First-principles data

monoclinic Co3 Pd1 Te4 (#10), -3.6% isotropic strain within the (100) plane | PBE (remark: doubtful) | lattice constant a 5.639 Å | lattice constant b 3.827 Å | lattice constant c 6.726 Å | density 9.080 g/cm³ | mean distance to the nearest neighbour 2.577 Å | shortest distance from Pd to its first shell of neighbours 2.705 Å
monoclinic La1 O6 Sr3 V1 (#15) | PBE+U | lattice constant a 9.739 Å | lattice constant b 9.917 Å | lattice constant c 7.002 Å | β of the conventional cell 91.90 °